Simulation summary

formula, symmetry, functional, remark, result
Ruddlesden–Popper Sr3Ti2O7, I4/mmm, DFT-HSE06, -, calculated smallest valence-to-conduction band gap at the same k-point 3.705 eV
orthorhombic MnO3Cl, Cmc2_1, MACE-MPA-0+D3(BJ) (machine-learned potential), doubtful: it relaxed to a cell whose proportions differ from the given one's by over 8%, cell volume per atom 19.5 Å3/atom
rhombohedral Sc4RhCu2Sn, R-3m, DFT-PBEsol, -, cell volume per atom 17.8 Å3/atom
orthorhombic ordered GaP0.5Sb0.5, Pmc2_1, r2SCAN+rVV10, doubtful: it includes the strain energy of another functional's geometry, ΔHf -0.29 eV per atom